r2SCAN+rVV10 run on melt-quenched amorphous Hf₀.₅₄Y₀.₃₈Al₀.₀₈O₁.₃₁N₀.₃₁ (remark: a learned potential made the glass; this method failed its lab check; its conductivities tend to be low) finished: k_AF (T = 600 K) = 0.923 W m⁻¹ K⁻¹
r2SCAN+rVV10 run on melt-quenched amorphous Ge₁₈Sb₂₀Se₆₂ (at.%) (remark: a learned potential made the glass; this method failed its lab check; its conductivities tend to be low) finished: k_AF (T = 100 K) = 0.137 W m⁻¹ K⁻¹, k_AF (T = 150 K) = 0.146 W m⁻¹ K⁻¹, k_AF (T = 200 K) = 0.150 W m⁻¹ K⁻¹, k_AF (T = 250 K) = 0.152 W m⁻¹ K⁻¹, k_AF (T = 400 K) = 0.154 W m⁻¹ K⁻¹, k_AF (T = 500 K) = 0.155 W m⁻¹ K⁻¹
r2SCAN+rVV10 run on melt-quenched amorphous Si₀.₉₁Y₀.₀₉O₁.₅N₀.₃₁ (remark: a learned potential made the glass; this method failed its lab check; its conductivities tend to be low) finished: k_AF (T = 100 K) = 0.419 W m⁻¹ K⁻¹, k_AF (T = 150 K) = 0.603 W m⁻¹ K⁻¹, k_AF (T = 200 K) = 0.735 W m⁻¹ K⁻¹, k_AF (T = 250 K) = 0.832 W m⁻¹ K⁻¹, k_AF (T = 400 K) = 1.01 W m⁻¹ K⁻¹, k_AF (T = 500 K) = 1.07 W m⁻¹ K⁻¹
r2SCAN+rVV10 run on melt-quenched amorphous B₇₁N₂₉ (at.%, 2.458 g/cc) (remark: a learned potential made the glass; this method failed its lab check; its conductivities tend to be low) finished: k_AF (T = 600 K) = 2.42 W m⁻¹ K⁻¹
r2SCAN+rVV10 run on melt-quenched amorphous C₃₅B₃₀N₂₄Si₁₁ (2.765 g/cc) (remark: a learned potential made the glass; this method failed its lab check; its conductivities tend to be low) finished: k_AF (T = 600 K) = 2.21 W m⁻¹ K⁻¹
r2SCAN+rVV10 run on amorphous In68Sn23Si9 oxide (remark: a learned potential made the glass; this method failed its lab check; its conductivities tend to be low) finished: k_AF (T = 100 K) = 0.422 W m⁻¹ K⁻¹, k_AF (T = 150 K) = 0.553 W m⁻¹ K⁻¹, k_AF (T = 200 K) = 0.643 W m⁻¹ K⁻¹, k_AF (T = 250 K) = 0.704 W m⁻¹ K⁻¹, k_AF (T = 400 K) = 0.798 W m⁻¹ K⁻¹, k_AF (T = 500 K) = 0.825 W m⁻¹ K⁻¹
r2SCAN+rVV10 run on melt-quenched amorphous HfO₂–BaO–Al₂O₃ (56.5 mol% HfO₂, 34.8 mol% BaO, 8.7 mol% Al₂O₃) (remark: a learned potential made the glass; this method failed its lab check; its conductivities tend to be low) finished: k_AF (T = 100 K) = 0.314 W m⁻¹ K⁻¹, k_AF (T = 150 K) = 0.410 W m⁻¹ K⁻¹, k_AF (T = 200 K) = 0.482 W m⁻¹ K⁻¹, k_AF (T = 250 K) = 0.534 W m⁻¹ K⁻¹, k_AF (T = 400 K) = 0.618 W m⁻¹ K⁻¹, k_AF (T = 500 K) = 0.644 W m⁻¹ K⁻¹
r2SCAN+rVV10 run on melt-quenched amorphous Nb₂O₅–TiO₂–La₂O₃ (40.2 mol% Nb₂O₅, 42.5 mol% TiO₂, 17.3 mol% La₂O₃) (remark: a learned potential made the glass; this method failed its lab check; its conductivities tend to be low) finished: k_AF (T = 100 K) = 0.407 W m⁻¹ K⁻¹, k_AF (T = 150 K) = 0.560 W m⁻¹ K⁻¹, k_AF (T = 200 K) = 0.670 W m⁻¹ K⁻¹, k_AF (T = 250 K) = 0.749 W m⁻¹ K⁻¹, k_AF (T = 400 K) = 0.882 W m⁻¹ K⁻¹, k_AF (T = 500 K) = 0.925 W m⁻¹ K⁻¹
r2SCAN+rVV10 run on amorphous Hf54Si24La11Ti11 oxide (remark: a learned potential made the glass; this method failed its lab check; its conductivities tend to be low) finished: k_AF (T = 600 K) = 0.792 W m⁻¹ K⁻¹
r2SCAN+rVV10 run on melt-quenched amorphous SiO₂-ZrO₂ (molar ratio 90:10) (remark: a learned potential made the glass; the cells have voids; this method failed its lab check; its conductivities tend to be low) finished: k_AF (T = 100 K) = 0.446 W m⁻¹ K⁻¹, k_AF (T = 150 K) = 0.611 W m⁻¹ K⁻¹, k_AF (T = 200 K) = 0.726 W m⁻¹ K⁻¹, k_AF (T = 250 K) = 0.809 W m⁻¹ K⁻¹, k_AF (T = 400 K) = 0.960 W m⁻¹ K⁻¹, k_AF (T = 500 K) = 1.02 W m⁻¹ K⁻¹
r2SCAN+rVV10 run on melt-quenched amorphous SiO₂–B₂O₃–ZrO₂ (64.6 mol% SiO₂, 22 mol% B₂O₃, 13.4 mol% ZrO₂) (remark: a learned potential made the glass; the cells have voids; this method failed its lab check; its conductivities tend to be low) finished: k_AF (T = 100 K) = 0.377 W m⁻¹ K⁻¹, k_AF (T = 150 K) = 0.506 W m⁻¹ K⁻¹, k_AF (T = 200 K) = 0.597 W m⁻¹ K⁻¹, k_AF (T = 250 K) = 0.665 W m⁻¹ K⁻¹, k_AF (T = 400 K) = 0.792 W m⁻¹ K⁻¹, k_AF (T = 500 K) = 0.842 W m⁻¹ K⁻¹
r2SCAN+rVV10 run on melt-quenched amorphous Si₀.₇₁Mg₀.₂₉O₀.₄₄N₀.₈₅ (remark: a learned potential made the glass; this method failed its lab check; its conductivities tend to be low) finished: k_AF (T = 600 K) = 1.58 W m⁻¹ K⁻¹
r2SCAN+rVV10 run on melt-quenched amorphous Hf₀.₅₄Zr₀.₂Y₀.₁₅Si₀.₁₁O₁.₀₆N₀.₅₇ (remark: a learned potential made the glass; this method failed its lab check; its conductivities tend to be low) finished: k_AF (T = 100 K) = 0.398 W m⁻¹ K⁻¹, k_AF (T = 150 K) = 0.547 W m⁻¹ K⁻¹, k_AF (T = 200 K) = 0.659 W m⁻¹ K⁻¹, k_AF (T = 250 K) = 0.741 W m⁻¹ K⁻¹, k_AF (T = 400 K) = 0.875 W m⁻¹ K⁻¹, k_AF (T = 500 K) = 0.916 W m⁻¹ K⁻¹
r2SCAN+rVV10 run on melt-quenched amorphous Si₀.₇₅Ca₀.₂₅O₁.₃₂N₀.₂₉ (remark: a learned potential made the glass; this method failed its lab check; its conductivities tend to be low) finished: k_AF (T = 100 K) = 0.436 W m⁻¹ K⁻¹, k_AF (T = 150 K) = 0.609 W m⁻¹ K⁻¹, k_AF (T = 200 K) = 0.729 W m⁻¹ K⁻¹, k_AF (T = 250 K) = 0.815 W m⁻¹ K⁻¹, k_AF (T = 400 K) = 0.967 W m⁻¹ K⁻¹, k_AF (T = 500 K) = 1.02 W m⁻¹ K⁻¹
r2SCAN+rVV10 run on melt-quenched amorphous Al₀.₈₉Ba₀.₁₁O₀.₆₈N₀.₅₁ (remark: a learned potential made the glass; this method failed its lab check; its conductivities tend to be low) finished: k_AF (T = 100 K) = 0.432 W m⁻¹ K⁻¹, k_AF (T = 150 K) = 0.693 W m⁻¹ K⁻¹, k_AF (T = 200 K) = 0.892 W m⁻¹ K⁻¹, k_AF (T = 250 K) = 1.04 W m⁻¹ K⁻¹, k_AF (T = 400 K) = 1.28 W m⁻¹ K⁻¹, k_AF (T = 500 K) = 1.36 W m⁻¹ K⁻¹
r2SCAN+rVV10 run on melt-quenched amorphous Ta₂O₅–Al₂O₃–Ga₂O₃ (69 mol% Ta₂O₅, 26 mol% Al₂O₃, 5 mol% Ga₂O₃) (remark: a learned potential made the glass; this method failed its lab check; its conductivities tend to be low) finished: k_AF (T = 600 K) = 0.818 W m⁻¹ K⁻¹
r2SCAN+rVV10 run on melt-quenched amorphous S₅₀Ge₃₀Te₂₀ (remark: a learned potential made the glass; this method failed its lab check; its conductivities tend to be low) finished: k_AF (T = 100 K) = 0.139 W m⁻¹ K⁻¹, k_AF (T = 150 K) = 0.153 W m⁻¹ K⁻¹, k_AF (T = 200 K) = 0.161 W m⁻¹ K⁻¹, k_AF (T = 250 K) = 0.165 W m⁻¹ K⁻¹, k_AF (T = 400 K) = 0.171 W m⁻¹ K⁻¹, k_AF (T = 500 K) = 0.172 W m⁻¹ K⁻¹
r2SCAN+rVV10 run on melt-quenched amorphous Ge₂₆Sb₄₃Te₃₁ (at.%) (remark: a learned potential made the glass; this method failed its lab check; its conductivities tend to be low) finished: k_AF (T = 100 K) = 0.155 W m⁻¹ K⁻¹, k_AF (T = 150 K) = 0.161 W m⁻¹ K⁻¹, k_AF (T = 200 K) = 0.164 W m⁻¹ K⁻¹, k_AF (T = 250 K) = 0.165 W m⁻¹ K⁻¹, k_AF (T = 400 K) = 0.166 W m⁻¹ K⁻¹, k_AF (T = 500 K) = 0.166 W m⁻¹ K⁻¹
r2SCAN+rVV10 run on amorphous Sb27Ge7Te66 (remark: a learned potential made the glass; this method failed its lab check; its conductivities tend to be low) finished: k_AF (T = 600 K) = 0.155 W m⁻¹ K⁻¹
r2SCAN+rVV10 run on melt-quenched amorphous HfO₂–SiO₂ (72 mol% HfO₂, 28 mol% SiO₂) (remark: a learned potential made the glass; this method failed its lab check; its conductivities tend to be low) finished: k_AF (T = 100 K) = 0.346 W m⁻¹ K⁻¹, k_AF (T = 150 K) = 0.473 W m⁻¹ K⁻¹, k_AF (T = 200 K) = 0.569 W m⁻¹ K⁻¹, k_AF (T = 250 K) = 0.640 W m⁻¹ K⁻¹, k_AF (T = 400 K) = 0.761 W m⁻¹ K⁻¹, k_AF (T = 500 K) = 0.801 W m⁻¹ K⁻¹
r2SCAN+rVV10 run on melt-quenched amorphous Si₀.₆₇La₀.₂₈Al₀.₀₅O₁.₃₆N₀.₃₂ (remark: a learned potential made the glass; this method failed its lab check; its conductivities tend to be low) finished: k_AF (T = 100 K) = 0.341 W m⁻¹ K⁻¹, k_AF (T = 150 K) = 0.473 W m⁻¹ K⁻¹, k_AF (T = 200 K) = 0.569 W m⁻¹ K⁻¹, k_AF (T = 250 K) = 0.640 W m⁻¹ K⁻¹, k_AF (T = 400 K) = 0.766 W m⁻¹ K⁻¹, k_AF (T = 500 K) = 0.810 W m⁻¹ K⁻¹
r2SCAN+rVV10 run on melt-quenched amorphous ZrO₂–Ta₂O₅ (94.2 mol% ZrO₂, 5.8 mol% Ta₂O₅) (remark: a learned potential made the glass; this method failed its lab check; its conductivities tend to be low) finished: k_AF (T = 100 K) = 0.468 W m⁻¹ K⁻¹, k_AF (T = 150 K) = 0.674 W m⁻¹ K⁻¹, k_AF (T = 200 K) = 0.823 W m⁻¹ K⁻¹, k_AF (T = 250 K) = 0.927 W m⁻¹ K⁻¹, k_AF (T = 400 K) = 1.09 W m⁻¹ K⁻¹, k_AF (T = 500 K) = 1.14 W m⁻¹ K⁻¹
r2SCAN+rVV10 run on amorphous Ge8S83Se9 (remark: a learned potential made the glass; this method failed its lab check; its conductivities tend to be low) finished: k_AF (T = 100 K) = 0.132 W m⁻¹ K⁻¹, k_AF (T = 150 K) = 0.141 W m⁻¹ K⁻¹, k_AF (T = 200 K) = 0.145 W m⁻¹ K⁻¹, k_AF (T = 250 K) = 0.147 W m⁻¹ K⁻¹, k_AF (T = 400 K) = 0.150 W m⁻¹ K⁻¹, k_AF (T = 500 K) = 0.151 W m⁻¹ K⁻¹
r2SCAN+rVV10 run on amorphous Ge18Si12Te70 (remark: a learned potential made the glass; this method failed its lab check; its conductivities tend to be low) finished: k_AF (T = 600 K) = 0.122 W m⁻¹ K⁻¹